Computed values

- α-Al2O3 (space group R-3c), C on Al's site, charge +2, spin 1/2, about C1 symmetry, nucleus: Al with 6 O at 1.86 to 2.02 Å, 2.02 Å from the atom with the most spin: HSE06 quadrupole coupling eQVzz/h of ²⁷Al 4.16 MHz, field-gradient asymmetry η 0.54, net spin on the atom (in its Voronoi cell) -0.005 electrons, net s spin on the atom (in its PAW sphere) -0.001 electrons, net p spin on the atom (in its PAW sphere) -0.003 electrons, net d spin on the atom (in its PAW sphere) -0.001 electrons